Calculated properties

At the LC-ωPBE-D3(BJ)/SMD//B3LYP-D4 level, the aqueous cleavage of the Si-As bond of SiH2(OH)-AsH2 (a cluster model of arsenic-doped silicon) by HF with H3O⁺ (3 further explicit waters, etchant at 1 mol/L, its parts already together, associative path) (remark: this method missed its lab check; the change with temperature is unreliable) shows a log10 of the reaction rate per bond in 1/s from the Eyring equation at 80 °C with the preassociated etchant complex at 1 M of 3.7.
According to LC-ωPBE-D3(BJ)/SMD//B3LYP-D4, the aqueous cleavage of the Sn-O bond of Sn(CH3)(OH)2-OSn(OH)2CH3 (a cluster model of a tin-oxo resist) by oxalic acid (3 further explicit waters, etchant at 1 mol/L, a path on which the metal first binds the new group) (remark: this method missed its lab check; the change with temperature is unreliable; the metal has fewer neighbors than in many solids, so may react far more easily than its film; the metal may hold too few waters; ωB97M-V's barriers on metals are below measured ones; forms with a further bridge, which can be much lower, were left out) has a log10 k (Eyring, per bond, k in s⁻¹, 80 °C, 1 M etchant) of 8.0.
According to r2SCAN-D4/SMD//B3LYP-D4, the aqueous-phase reaction of HF2⁻ with Si(SiH3)F2-SiH3 (Si cluster model) that breaks the Si-Si bond (6 further explicit waters, etchant at 1 mol/L, associative path) (remark: this method missed its lab check; the change with temperature is unreliable; rough, as its top isn't a saddle; B3LYP-D4 and ωB97M-V disagree, so the saddle may be misplaced) has a log10 k (Eyring, per bond, k in s⁻¹, 80 °C, 1 M etchant) of 4.4.
At the DLPNO-CCSD(T)/CBS//B3LYP-D4 plus ωB97M-V/SMD solvation level, the aqueous Si(OH)F2-OSiH3 + H3PO4 reaction (Si–O cleavage, SiO2 cluster model) (1 further explicit water, etchant at 1 mol/L, associative path) (remark: this method missed its lab check; the change with temperature is unreliable) shows a log10 k (Eyring, per bond, k in s⁻¹, 80 °C, 1 M etchant) of 2.2 and a log10 k (Eyring, per bond, k in s⁻¹, 160 °C, 1 M etchant) of 2.3.
According to ωB97M-V/C-PCM//B3LYP-D4, the Al(OH)2(H2O)-NHAl(OH)2(H2O) + H2C2O4 Al-N bond-cleavage step in water, on a cluster model of AlN (3 further explicit waters, etchant at 1 mol/L, a path on which the metal first binds the new group) (remark: this method missed its lab check; the change with temperature is unreliable; the metal has fewer neighbors than in many solids, so may react far more easily than its film; the metal may hold too few waters; ωB97M-V's barriers on metals are below measured ones; forms with a further bridge, which can be much lower, were left out) has a log10 k (Eyring, per bond, k in s⁻¹, 80 °C, 1 M etchant) of 2.5.
At the ωB97M-V/C-PCM//B3LYP-D4 level, the aqueous cleavage of the Si-N bond of Si(SiH3)2(NH2)-NHSiH3 (a cluster model of silicon-rich nitride) by HF with H3O⁺ (3 further explicit waters, etchant at 1 mol/L, its parts already together, associative path) (remark: this method missed its lab check; the change with temperature is unreliable; probably overstates the barrier, as another protonated group would leave first; rough, as its top isn't a saddle; ωB97M-V's Si-N barriers are far below those from measured etch rates) shows a log10 of the reaction rate per bond in 1/s from the Eyring equation at 80 °C with the preassociated etchant complex at 1 M of 10.1.
According to LC-ωPBE-D3(BJ)/SMD//B3LYP-D4, the aqueous cleavage of the W-O bond of WO2(OH)-OWO2OH (a cluster model of WO3) by F⁻ (6 further explicit waters, etchant at 1 mol/L, a path on which the metal first binds the new group) (remark: this method missed its lab check; the change with temperature is unreliable; the metal has fewer neighbors than in many solids, so may react far more easily than its film; the metal may hold too few waters; ωB97M-V's barriers on metals are below measured ones; forms with a further bridge, which can be much lower, were left out) has a log10 k (Eyring, per bond, k in s⁻¹, 80 °C, 1 M etchant) of 6.6.
At the PBE0-D3(BJ)/SMD//B3LYP-D4 level, hydrolysis of the In–O bond in the In2O3 cluster model In(OH)F(H2O)-OIn(OH)2(H2O) by H2O in aqueous solution (3 further explicit waters, in pure water, hydrolysis) (remark: this method missed its lab check; the change with temperature is unreliable; the metal has fewer neighbors than in many solids, so may react far more easily than its film; the metal may hold too few waters; ωB97M-V's barriers on metals are below measured ones; forms with a further bridge, which can be much lower, were left out) shows a per-bond log10 TST rate (rate in s⁻¹) in water alone at T = 80 °C of 8.3 and a per-bond log10 TST rate (rate in s⁻¹) in water alone at T = 160 °C of 9.0.
According to r2SCAN-D4/SMD//B3LYP-D4, the aqueous cleavage of the Si-O bond of Si(OSiH3)3-OH (a cluster model of SiO2) by water (helped by acetic acid) (3 further explicit waters, etchant at 1 mol/L, associative path) (remark: this method missed its lab check; the change with temperature is unreliable) has a log10 k (Eyring, per bond, k in s⁻¹, 80 °C, 1 M etchant) of 2.6.
According to r2SCAN-D4/SMD//B3LYP-D4, H3O⁺-assisted cleavage of the Sc–O bond by HF in water for the ScCl2(H2O)-OSc(OH)2(H2O) cluster model of Sc2O3 (3 further explicit waters, etchant at 1 mol/L, its parts already together, a path on which the metal first binds the new group) (remark: this method missed its lab check; the change with temperature is unreliable; the metal has fewer neighbors than in many solids, so may react far more easily than its film; the metal may hold too few waters; ωB97M-V's barriers on metals are below measured ones; forms with a further bridge, which can be much lower, were left out) has a log10 of the reaction rate per bond in 1/s from the Eyring equation at 80 °C with the preassociated etchant complex at 1 M of 6.7.
According to PBE0-D3(BJ)/SMD//B3LYP-D4, hydrolytic Si–Cl bond cleavage by aqueous acid (H3O⁺) in the Si(SiH3)3–Cl cluster model of halogen-etched Si (no further explicit waters, etchant at 1 mol/L, direct path with no adduct) (remark: this method missed its lab check; the change with temperature is unreliable; with so few waters the barrier may be far off) has a log10 k (Eyring, per bond, k in s⁻¹, 80 °C, 1 M etchant) of -15.5 and a log10 k (Eyring, per bond, k in s⁻¹, 160 °C, 1 M etchant) of -11.3.
At the LC-ωPBE-D3(BJ)/SMD//B3LYP-D4 level, oxidation of the Ge-H bond of Ge(SiH3)3-H (SiGe cluster model) by H2O2(aq) with HF(aq) (3 further explicit waters, etchant at 1 mol/L, its parts already together, one-step oxidation) (remark: this method missed its lab check; the change with temperature is unreliable; B3LYP-D4 and ωB97M-V disagree, so the saddle may be misplaced; ωB97M-V's barriers for Ge and SiGe are far above those from measured etch rates) shows a log10 of the reaction rate per bond in 1/s from the Eyring equation at 80 °C with the preassociated etchant complex at 1 M of -12.9.
At the r2SCAN-D4/SMD//B3LYP-D4 level, hydrolysis of the Al–N bond in the AlN cluster model Al(NH2)2(NH3)-NHAl(NH2)2(NH3) by H2O in aqueous solution (3 further explicit waters, in pure water, hydrolysis) (remark: this method missed its lab check; the change with temperature is unreliable; the metal has fewer neighbors than in many solids, so may react far more easily than its film; the metal may hold too few waters; ωB97M-V's barriers on metals are below measured ones; forms with a further bridge, which can be much lower, were left out) shows a per-bond log10 TST rate (rate in s⁻¹) in water alone at T = 80 °C of 7.9 and a per-bond log10 TST rate (rate in s⁻¹) in water alone at T = 160 °C of 8.9.
At the r2SCAN-D4/SMD//B3LYP-D4 level, the reaction in which peracetic acid oxidizes the Si–Ge bond of the SiGe model cluster Si(GeH3)(SiH3)(OH)–GeH3 in water (3 further explicit waters, etchant at 1 mol/L, multistep oxidation) (remark: this method missed its lab check; the change with temperature is unreliable; ωB97M-V's barriers for Ge and SiGe are far above those from measured etch rates) shows a log10 k (Eyring, per bond, k in s⁻¹, 80 °C, 1 M etchant) of 1.7.
At the PBE0-D3(BJ)/SMD//B3LYP-D4 level, Si–O bond cleavage in the low-k organosilicate cluster model Si(CH3)(OH)2–OSi(OH)3 by HF2⁻ with NH4⁺ in aqueous solution (3 further explicit waters, etchant at 1 mol/L, its parts already together, associative path) (remark: this method missed its lab check; the change with temperature is unreliable) shows a log10 of the reaction rate per bond in 1/s from the Eyring equation at 80 °C with the preassociated etchant complex at 1 M of 3.0.
According to r2SCAN-D4/SMD//B3LYP-D4, the Si–O bond-breaking reaction of the HF2⁻ anion with the silylated oxide or low-κ film model cluster SiH(CH3)2-OSiH3 in water (3 further explicit waters, etchant at 1 mol/L, associative path) (remark: this method missed its lab check; the change with temperature is unreliable) has a log10 k (Eyring, per bond, k in s⁻¹, 80 °C, 1 M etchant) of -0.4.
At the LC-ωPBE-D3(BJ)/SMD//B3LYP-D4 level, Si–Si scission by NH2O⁻(aq) at SiH2-Si in a Si(100) cluster model (edge site, H-terminated Si10 cage) (3 further explicit waters, etchant at 1 mol/L, associative path) (remark: this method missed its lab check; the change with temperature is unreliable) shows a log10 k (Eyring, per bond, k in s⁻¹, 80 °C, 1 M etchant) of 0.9.
According to r2SCAN-D4/SMD//B3LYP-D4, the oxidation of the Si-H bond of SiH3-H by H2O2 in aqueous HF (3 further explicit waters, etchant at 1 mol/L, its parts already together, one-step oxidation) (remark: this method missed its lab check; the change with temperature is unreliable) has a log10 of the reaction rate per bond in 1/s from the Eyring equation at 80 °C with the preassociated etchant complex at 1 M of -2.9.
At the r2SCAN-D4/SMD//B3LYP-D4 level, the aqueous GaF2(H2O)-NHGa(OH)2(H2O) + HCl reaction (Ga–N cleavage, GaN cluster model) (3 further explicit waters, etchant at 1 mol/L, its parts already together, a path on which the metal first binds the new group) (remark: this method missed its lab check; the change with temperature is unreliable; the metal has fewer neighbors than in many solids, so may react far more easily than its film; the metal may hold too few waters; ωB97M-V's barriers on metals are below measured ones; forms with a further bridge, which can be much lower, were left out) shows a log10 of the reaction rate per bond in 1/s from the Eyring equation at 80 °C with the preassociated etchant complex at 1 M of 4.3.
At the PBE0-D3(BJ)/SMD//B3LYP-D4 level, HF2⁻ attack on a Si(OH)2F-OSi(OH)3 cluster representing SiO2 with Si–O bond rupture in aqueous medium (1 further explicit water, etchant at 1 mol/L, associative path) (remark: this method missed its lab check; the change with temperature is unreliable; with so few waters the barrier may be far off) shows a log10 k (Eyring, per bond, k in s⁻¹, 80 °C, 1 M etchant) of 6.1.
At the ωB97M-V/C-PCM//B3LYP-D4 level, Si nitride Si-N bond cleavage by OH⁻ (SiF3-N(SiH3)2 cluster, aqueous phase) (1 further explicit water, etchant at 1 mol/L, associative path) (remark: this method missed its lab check; the change with temperature is unreliable; with so few waters the barrier may be far off; ωB97M-V's Si-N barriers are far below those from measured etch rates) shows a log10 k (Eyring, per bond, k in s⁻¹, 80 °C, 1 M etchant) of -1.8.
At the PBE0-D3(BJ)/SMD//B3LYP-D4 level, the aqueous cleavage of the Si-O bond of Si(CH=CH2)(CH3)2-OSiH3 (a cluster model of a silylated oxide or low-k film) by water (3 further explicit waters, in pure water, direct path with no adduct) (remark: this method missed its lab check; the change with temperature is unreliable) shows a per-bond log10 TST rate (rate in s⁻¹) in water alone at T = 80 °C of -8.6 and a per-bond log10 TST rate (rate in s⁻¹) in water alone at T = 160 °C of -6.4.
According to PBE0-D3(BJ)/SMD//B3LYP-D4, the aqueous cleavage of the Si-O bond of Si(OH)2F-OSi(OH)3 (a cluster model of SiO2) by F⁻ (no further explicit waters, etchant at 1 mol/L, associative path) (remark: this method missed its lab check; the change with temperature is unreliable; with so few waters the barrier may be far off) has a log10 k (Eyring, per bond, k in s⁻¹, 80 °C, 1 M etchant) of 3.2.
According to LC-ωPBE-D3(BJ)/SMD//B3LYP-D4, the aqueous cleavage of the Ge-O bond of Ge(OH)3-OH by water (3 further explicit waters, in pure water, associative path) (remark: this method missed its lab check; the change with temperature is unreliable) has a per-bond log10 TST rate (rate in s⁻¹) in water alone at T = 80 °C of 1.9 and a per-bond log10 TST rate (rate in s⁻¹) in water alone at T = 160 °C of 2.1.
According to PBE0-D3(BJ)/SMD//B3LYP-D4, the hydrolysis of the Si-Si bond in Si(SiH3)F2-SiH3 (a cluster model of silicon) in aqueous solution (1 further explicit water, in pure water, direct path with no adduct) (remark: this method missed its lab check; the change with temperature is unreliable) has a per-bond log10 TST rate (rate in s⁻¹) in water alone at T = 80 °C of -4.3 and a per-bond log10 TST rate (rate in s⁻¹) in water alone at T = 160 °C of -2.4.
According to ωB97M-V/C-PCM//B3LYP-D4, the aqueous oxidation of the Si-Si bond of SiH2-Si on an edge of a ten-atom cage cut from silicon and capped with H, as on a (100) face (a cluster model of silicon) by H2O2 with HF (3 further explicit waters, etchant at 1 mol/L, its parts already together, one-step oxidation) (remark: this method missed its lab check; the change with temperature is unreliable) has a log10 of the reaction rate per bond in 1/s from the Eyring equation at 80 °C with the preassociated etchant complex at 1 M of -8.9.
According to PBE0-D3(BJ)/SMD//B3LYP-D4, the WO2(OH)-NHWO2OH + H2O2 reaction (aq, W–N cleavage, O–O retained, cluster model of oxidized W nitride surface) (3 further explicit waters, etchant at 1 mol/L, a path on which the metal first binds the new group) (remark: this method missed its lab check; the change with temperature is unreliable; the metal has fewer neighbors than in many solids, so may react far more easily than its film; the metal may hold too few waters; ωB97M-V's barriers on metals are below measured ones; forms with a further bridge, which can be much lower, were left out) has a log10 k (Eyring, per bond, k in s⁻¹, 80 °C, 1 M etchant) of 9.0.
At the PBE0-D3(BJ)/SMD//B3LYP-D4 level, the H2O2-induced oxidation in water of the Si–Ge linkage in a SiH2(GeH3)–GeH3 cluster representing SiGe (2 further explicit waters, etchant at 1 mol/L, multistep oxidation) (remark: this method missed its lab check; the change with temperature is unreliable; ωB97M-V's barriers for Ge and SiGe are far above those from measured etch rates) shows a log10 k (Eyring, per bond, k in s⁻¹, 80 °C, 1 M etchant) of -5.7.
According to DLPNO-CCSD(T)/CBS//B3LYP-D4 plus ωB97M-V/SMD solvation, Si-C bond rupture in the SiF3-CH2F model cluster by HF(aq), representing a pristine or plasma-processed low-k film (3 further explicit waters, etchant at 1 mol/L, associative path) (remark: this method missed its lab check; the change with temperature is unreliable) has a log10 k (Eyring, per bond, k in s⁻¹, 80 °C, 1 M etchant) of -8.7.
According to r2SCAN-D4/SMD//B3LYP-D4, the aqueous-phase reaction of OH⁻ with Si(OH)3-SiH2F (Si cluster model) that breaks the Si-Si bond (3 further explicit waters, etchant at 1 mol/L, associative path) (remark: this method missed its lab check; the change with temperature is unreliable) has a log10 k (Eyring, per bond, k in s⁻¹, 80 °C, 1 M etchant) of 5.0.
According to PBE0-D3(BJ)/SMD//B3LYP-D4, HF2⁻ attack on a Ga(NH2)2(NH3)-NHGa(NH2)2(NH3) cluster representing GaN with Ga–N bond rupture in aqueous medium (3 further explicit waters, etchant at 1 mol/L, a path on which the metal first binds the new group) (remark: this method missed its lab check; the change with temperature is unreliable; the metal has fewer neighbors than in many solids, so may react far more easily than its film; the metal may hold too few waters; ωB97M-V's barriers on metals are below measured ones; forms with a further bridge, which can be much lower, were left out) has a log10 k (Eyring, per bond, k in s⁻¹, 80 °C, 1 M etchant) of 5.1.
At the LC-ωPBE-D3(BJ)/SMD//B3LYP-D4 level, HF2⁻-induced rupture of the Ge–Ge bond in the model SiGe cluster Ge(SiH3)2(OH)-GeH3 in water (3 further explicit waters, etchant at 1 mol/L, direct path with no adduct) (remark: this method missed its lab check; ωB97M-V's barriers for Ge and SiGe are far above those from measured etch rates) shows a log10 k (Eyring, per bond, k in s⁻¹, 25 °C, 1 M etchant) of -13.0.